Simulation summary

r²SCAN ΔSCF on r²SCAN+rVV10 geometries run on bare CoSi2(111) slab whose topmost trilayer is Si–Co–Si, surface Co atom (bonded to 7 Si, and to In of the adsorbate; 0.6 Å below the adsorbate-free surface's top heavy atom) beside intact adsorbed InMe3, 0.91 nm⁻² coverage (remark: its lab check passed, but had no case like this; its calibration, in a metal, may not carry over; at best metastable, as a reacted form is lower) finished: core-level Co 2p3/2 binding energy (from the Fermi level, calibrated to one measured line) = 778.30 eV
HSE06 run on BN (F-43m, No. 216), B antisite on the N site, charge 0, spin 1, about Cs symmetry, nucleus: B with 4 B at 1.59 to 1.74 Å, part of the defect and with the most spin (remark: the ground state is unsure; in a test radical the isotropic part was over 25% off the all-electron value) finished: isotropic ¹¹B hyperfine coupling a = -7.70 MHz, axial ¹¹B hyperfine coupling b (A∥ = a + 2b) = -17.5 MHz